First-principles data

At the DD-r2SCAN level, Ba incorporated on the Hf sublattice in monoclinic hafnium dioxide (spin-polarized, total moment 0 μB at charge state 0 and 1 μB at charge state -1) (remark: one charge is never the lowest (negative U); such values missed their lab check) shows a 1D effective phonon energy ħΩ, charge 0, 0/-1 CCD of 48 meV, a Franck–Condon energy E_FC in final charge state -1, from the ground-state geometry of initial charge state 0 of 4.16 eV, a S_HR in charge state -1, from the geometry of charge state 0 of 130 and a 1D effective phonon energy ħΩ, charge -1, 0/-1 CCD of 31 meV.